Calculated properties

We ran the study of doping limits (r²SCAN, against HSE06's band edges) on BaBi2O6 (P-31m) and found that its n-type dopability limit below the conduction-band minimum (CBM) is -1.13 eV.
When MgAl6SiAs8 (Pmn21) is calculated with the study of doping limits (r²SCAN, against HSE06's band edges), the n-type dopability limit below the conduction-band minimum (CBM) is 0.74 eV, the p-type doping limit above the VBM is 0.62 eV and the lesser of the p-type doping limit above EV and the n-type doping limit below EC is 0.62 eV.
When In4SbAsP2 (Pc) is calculated with the study of doping limits (r²SCAN+rVV10, against HSE06's band edges), the n-type dopability limit below the conduction-band minimum (CBM) is -0.80 eV and the p-type doping limit above the VBM is -0.59 eV.
When SrSc2Te4 (Pnma) is calculated with the study of doping limits (r²SCAN+rVV10, against HSE06's band edges), the n-type dopability limit below the conduction-band minimum (CBM) is -0.24 eV and the p-type doping limit above the VBM is -0.70 eV.
We ran the study of doping limits (r²SCAN, against HSE06's band edges) on enargite-type copper thiophosphate and found that its n-type dopability limit below the conduction-band minimum (CBM) is 1.07 eV, its p-type doping limit above the VBM is -1.14 eV and its lesser of the p-type doping limit above EV and the n-type doping limit below EC is -1.14 eV.
We ran the study of doping limits (r²SCAN+rVV10, against HSE06's band edges) on CdS2 (P21/c) and found that its n-type dopability limit below the conduction-band minimum (CBM) is 1.09 eV and its p-type doping limit above the VBM is -0.76 eV.
We ran the study of doping limits (r²SCAN+rVV10, against HSE06's band edges) on Sb3AsS4Br4 (P1) and found that its n-type dopability limit below the conduction-band minimum (CBM) is 0.90 eV.
When LaSbI6 (P1) is calculated with the study of doping limits (r²SCAN+rVV10, against HSE06's band edges), the n-type dopability limit below the conduction-band minimum (CBM) is 0.86 eV.